{"formula": "alpha-MgCl2", "sg": "R-3m", "case": "sheet, 1 layer", "xc": "PBE+D3(BJ)", "mean distance to the nearest neighbour [Å]": 2.505, "height between the outermost atoms [Å]": 2.766, "lattice constant a [Å]": 3.617}
{"formula": "SnSi₃CGe₃(010)", "sg": "Cm", "case": "5.8-Å-thick slab", "xc": "PBEsol", "mean distance to the nearest neighbour [Å]": 2.186, "distance between the film's outermost nuclei [Å]": 4.686, "shortest distance between two atoms [Å]": 1.790}
{"formula": "ZnIn₂(101)", "sg": "I4/mcm", "case": "4.3-Å-thick slab", "xc": "PBE", "mean distance to the nearest neighbour [Å]": 2.830, "distance between the film's outermost nuclei [Å]": 3.237, "shortest distance between two atoms [Å]": 2.671}
{"formula": "MgHf₂O₅(001)", "sg": "Cmcm", "case": "10.4-Å-thick slab", "xc": "r2SCAN", "mean distance to the nearest neighbour [Å]": 1.954, "distance between the film's outermost nuclei [Å]": 9.299, "shortest distance between two atoms [Å]": 1.831}
{"formula": "TaGe₂", "case": "(0001)-oriented film, t ≈ 9 Å, outermost Ge atoms replaced with As", "xc": "PBEsol", "mean distance to the nearest neighbour [Å]": 2.637, "height between the outermost atoms [Å]": 7.123, "distance from a replaced site to the nearest atom of the rest of the film [Å]": 2.745}
{"formula": "L12 ScPd3", "sg": "Pm-3m", "case": "(111) surface, 4.6 Å film", "xc": "PBEsol", "mean distance to the nearest neighbour [Å]": 2.665, "distance between the film's outermost nuclei [Å]": 2.231, "shortest distance between two atoms [Å]": 2.665}
{"formula": "ordered NbAs₀.₅P₀.₅(010)", "sg": "Pc", "case": "9.6-Å-thick slab", "xc": "PBE", "mean distance to the nearest neighbour [Å]": 2.519, "distance between the film's outermost nuclei [Å]": 8.819, "shortest distance between two atoms [Å]": 2.400}
{"formula": "IrO₂(001)", "sg": "P4₂/mnm", "case": "4.8-Å-thick slab", "xc": "PBE", "mean distance to the nearest neighbour [Å]": 1.922, "distance between the film's outermost nuclei [Å]": 3.115, "shortest distance between two atoms [Å]": 1.894}
{"formula": "Ag₄GeCS₆(010)", "sg": "Cm", "case": "11.8-Å-thick slab", "xc": "PBE", "mean distance to the nearest neighbour [Å]": 2.142, "distance between the film's outermost nuclei [Å]": 9.614, "shortest distance between two atoms [Å]": 1.712}
{"formula": "rock-salt TiN(110)", "sg": "Fm3̄m", "case": "8.9-Å-thick slab", "xc": "PBEsol", "mean distance to the nearest neighbour [Å]": 2.032, "distance between the film's outermost nuclei [Å]": 7.375, "shortest distance between two atoms [Å]": 1.976}
{"formula": "SrCa₅(100)", "sg": "C2/m", "case": "9.7-Å-thick slab", "xc": "PBE", "mean distance to the nearest neighbour [Å]": 3.859, "distance between the film's outermost nuclei [Å]": 6.654, "shortest distance between two atoms [Å]": 3.802}
{"formula": "MnP-type NiSi", "sg": "Pnma", "case": "(100) surface, 10.3 Å film", "xc": "PBEsol", "mean distance to the nearest neighbour [Å]": 2.263, "distance between the film's outermost nuclei [Å]": 9.329, "shortest distance between two atoms [Å]": 2.225}
{"formula": "L12 PdAu₃(111)", "sg": "Pm3̄m", "case": "7.0-Å-thick slab", "xc": "PBEsol", "mean distance to the nearest neighbour [Å]": 2.827, "distance between the film's outermost nuclei [Å]": 4.673, "shortest distance between two atoms [Å]": 2.811}
{"formula": "WMo₂(100)", "sg": "Fmmm", "case": "6.3-Å-thick slab", "xc": "r2SCAN", "mean distance to the nearest neighbour [Å]": 2.571, "distance between the film's outermost nuclei [Å]": 4.447, "shortest distance between two atoms [Å]": 2.527}
{"formula": "trirutile Fe₂TeO₆(001)", "case": "9.0-Å-thick slab", "xc": "PBE", "remark": "not the ground state", "mean distance to the nearest neighbour [Å]": 1.885, "distance between the film's outermost nuclei [Å]": 7.389, "shortest distance between two atoms [Å]": 1.837}
{"formula": "Hf₂CN(010)", "sg": "Pmmn", "case": "9.2-Å-thick slab", "xc": "PBE", "mean distance to the nearest neighbour [Å]": 2.208, "distance between the film's outermost nuclei [Å]": 6.957, "shortest distance between two atoms [Å]": 2.107}
{"formula": "ordered InSe₀.₅S₀.₅", "sg": "R3m", "case": "2D form, 1L", "xc": "r²SCAN+D3(BJ)", "mean distance to the nearest neighbour [Å]": 2.583, "height between the outermost atoms [Å]": 5.232, "lattice constant a [Å]": 3.940}
{"formula": "monoclinic Ag₂CO₃(001)", "case": "15.0-Å-thick slab", "xc": "PBE", "mean distance to the nearest neighbour [Å]": 1.589, "distance between the film's outermost nuclei [Å]": 13.86, "shortest distance between two atoms [Å]": 1.287}
{"formula": "niccolite (NiAs)", "case": "(112̄0) face, 3.6-Å-thick slab", "xc": "PBEsol", "mean distance to the nearest neighbour [Å]": 2.307, "distance between the film's outermost nuclei [Å]": 2.323, "shortest distance between two atoms [Å]": 2.307}
{"formula": "Ta₂NbCN₂(010)", "sg": "Amm2", "case": "4.6-Å-thick slab", "xc": "PBE", "mean distance to the nearest neighbour [Å]": 2.007, "distance between the film's outermost nuclei [Å]": 3.727, "shortest distance between two atoms [Å]": 1.967}
{"formula": "HfPt₂S₆", "sg": "P3̄1m", "case": "2D form, 2L", "xc": "r²SCAN+D3(BJ)", "mean distance to the nearest neighbour [Å]": 2.415, "height between the outermost atoms [Å]": 8.701, "mean spacing of the layers [Å]": 5.928}
{"formula": "ScZrGa₂Ge₂(010)", "sg": "Amm2", "case": "7.7-Å-thick slab", "xc": "r2SCAN", "mean distance to the nearest neighbour [Å]": 2.735, "distance between the film's outermost nuclei [Å]": 6.751, "shortest distance between two atoms [Å]": 2.552}
{"formula": "MnVN₂(112̄0)", "sg": "R3̄m", "case": "5.8-Å-thick slab", "xc": "PBE", "mean distance to the nearest neighbour [Å]": 1.914, "distance between the film's outermost nuclei [Å]": 4.411, "shortest distance between two atoms [Å]": 1.870}
{"formula": "rock-salt AgCl", "sg": "Fm-3m", "case": "(001) surface, 8.4 Å film", "xc": "PBE", "mean distance to the nearest neighbour [Å]": 2.775, "distance between the film's outermost nuclei [Å]": 5.721, "shortest distance between two atoms [Å]": 2.746}